| Crystal | Space group | System | Theory | Remark | Result |
|---|---|---|---|---|---|
| W | Im-3m | randomly placed F atoms on W sites, 12.0 per 100 lattice sites | DFT (PBEsol) | the lattice partly rebuilt itself on relaxing | DOS at EF 0.54 states/(eV atom) |
| Ti72Al18C10 with an amorphous structure | - | melt-and-quench method | DFT (PBEsol) | a learned potential made the glass | density of states at the Fermi energy N(EF) 1.1 states/(eV atom) |
| cubic CoSi | P213 | C atoms randomly occupying interstitial sites, 6.2 per 100 host sites, ferromagnetic initial configuration | LDA on PBEsol geometries | the interstitials may not be on their most stable site; a cell changed shape, which a film might not allow; not fully relaxed | DOS at EF 0.35 states/(eV atom) |
| NiSi2 | Fm-3m | randomly placed Cl atoms on Si sites, 2.9 per 100 lattice sites, or 4% of the Si sites | DFT (PBEsol) | many defects may have changed form on relaxing | DOS at EF 0.29 states/(eV atom) |